Calculated properties

r2SCAN meta-GGA gives monoclinic GaAlO3 [C2/m] (temperature: 300, grain: 20) a phonon thermal conductivity along the c axis at 300 K from r2SCAN Boltzmann transport calculations of 22.99 W m⁻¹ K⁻¹. r2SCAN meta-GGA predicts that ordered Hf$_{0.5}$Ti$_{0.5}$N [R$\bar{3}$m, no. 166] has a crystal density of 9.96 g/cm3, a formation energy ΔE$_{cp}$ relative to the most competing phases of 40 meV atom⁻¹, a cohesive energy (E$_{coh}$) of 7.07 eV per atom and a density of states at the Fermi level of 0.39 per eV per atom. r2SCAN+U gives SrBiFeTiO$_6$ [R3, no. 146] a compression modulus of 139 GPa. r2SCAN+rVV10 gives Au$_2$HgAsP [Cmc2$_1$, no. 36] a rigidity modulus of 21 GPa and a tensile modulus of 58 GPa. r2SCAN meta-GGA gives Fe$_2$IrAg$_4$Au$_5$ [P4/mmm, no. 123] a crystal density of 14.59 g/cm3, a formation energy ΔE$_{cp}$ relative to the most competing phases of 35 meV atom⁻¹, a cohesive energy (E$_{coh}$) of 3.82 eV per atom and a density of states at the Fermi level of 0.36 per eV per atom. r2SCAN+rVV10 gives ScInTe$_3$ [Cmc2$_1$, no. 36] a volume of 33 Å^3/atom. HSE06 hybrid DFT gives α-germanium selenide [Pnma, no. 62] an electron Fermi-surface complexity factor calculated with the HSE06 hybrid functional of 6.5, an effective mass m* of electrons along the axis of smallest mass from the HSE06 hybrid functional of 0.17 m_e, an effective mass m* of electrons along the axis of largest mass from the HSE06 hybrid functional of 0.73 m_e, a minimum vertical separation between the two lowest conduction bands near the CBM (HSE06) of 0.02 eV, an assured N$_v$*K* for electrons (HSE06) of 3.7 and an assured DOS mass m$_d$* for electrons from HSE06 of 0.63 m_e. r2SCAN meta-GGA gives Sc$_8$C$_3$P$_4$ [R$\bar{3}$m, no. 166] (remark: the magnetic order is undecided) a magnetization M of 0.1 μB/atom. Boltzmann equation in PET-OMat, on a structure that the potential relaxed and DFT didn't gives MgNd3O14PbSb3 [P3121] (temperature: 300) an average lattice thermal conductivity at 300 K from the Boltzmann transport equation with a machine-learned potential of 1.74 W m⁻¹ K⁻¹, a direction-averaged LTC in the isotopically pure limit at 300 K (MLP-based phonon BTE) of 1.75 W m⁻¹ K⁻¹, a mean relative phonon linewidth at 300 K (BTE, machine-learning potential) of 2.80 %, an off-diagonal share of the lattice thermal conductivity at 300 K in an MLIP-based BTE calculation of 34.00 %, a four-phonon scattering rate normalized to the total rate for heat-carrying phonons at 300 K (BTE with MLP force constants) of 4.0 % and a phonon mean-free-path at a normalised accumulated thermal conductivity of 0.5 at 300 K (Peierls–Boltzmann equation, ML interatomic potential) of 41.1 nm. r2SCAN meta-GGA predicts that GeSi$_2$O$_6$ [P2$_1$2$_1$2$_1$, no. 19] has a crystal density of 2.73 g/cm3, a formation energy ΔE$_{cp}$ relative to the most competing phases of 47 meV atom⁻¹ and a cohesive energy (E$_{coh}$) of 5.94 eV per atom. r2SCAN, from the optical spectrum predicts that La$_3$Al$_4$O$_7$ [I4/mmm, no. 139] has an intraband plasma frequency of 3.26 eV. Boltzmann equation in r2SCAN+U gives iron(II) oxide [I$\bar{4}$m2, no. 119] (temperature: 300) a mean phonon Γ/ω (r2SCAN+U, 300 K) of 3.7 % and a wave-like tunneling fraction of the lattice thermal conductivity at 300 K from the Boltzmann transport equation with r2SCAN+U of 1.65 %.